Simulation summary

- Na2HgSiS2Se2 (space group Fmm2, orthorhombic): DFT-PBEsol lowest zone-center optical phonon frequency (negative if imaginary) 28.48 1/cm
- GeAs2Te4 (space group R-3m), -1.2% biaxial strain in the (0001) plane: r2SCAN+rVV10 lowest zone-center optical phonon frequency (negative if imaginary) -51.59 1/cm